formula; space group; theory; result
Ti4CuInN2; No. 187; DFT (r2SCAN); "Ti–N nearest-neighbor distance 2.08 Å; Ti–Cu nearest-neighbor distance 2.70 Å; Ti–In nearest-neighbor distance 2.97 Å"
RbLiZnSe2; No. 119; DFT (r2SCAN); "Li–Se nearest-neighbor distance 2.52 Å; Zn–Se nearest-neighbor distance 2.52 Å; Rb–Se nearest-neighbor distance 3.62 Å"